SnSiGeC (space group Imm2, #44) / PBE (remark: doubtful: the cell and its end members may not have kept one structure) / mixing energy relative to SnSiGe2 and SnSiC2 in the Imm2 structure -17.59 meV atom⁻¹
Sn2Si2Ge3C (space group Cm, #8) / PBE (remark: doubtful: the cell and its end members may not have kept one structure) / mixing energy relative to SnSiGe2 and SnSiC2 in the Imm2 structure 156.4 meV atom⁻¹